DFT results

OH-terminated amorphous SiO$_{2}$ (4.1 OH nm⁻²), C atom (in C4H10Al; bonded to 3 H and C; one of 2 alike) of reacted AlEt3 (split into C4H10Al (on O) and C2H5 (on Si)), coverage 0.69 per nm² by r2SCAN ΔSCF on r2SCAN+rVV10 geometries (remark: not checked against measurements; one small patch, and a learned potential made the glass; the surface is metastable, as it has a lower form; other products may be lower) -> E$_{B}$(C 1s) − E$_{B}$(C 1s of C bonded to 3 H and C in gaseous AlEt3) -0.43 eV, initial-state part of the C 1s shift (relative to C bonded to 3 H and C in gaseous AlEt3) 0.32 eV, final-state (screening) part of the C 1s shift (relative to C bonded to 3 H and C in gaseous AlEt3) -0.75 eV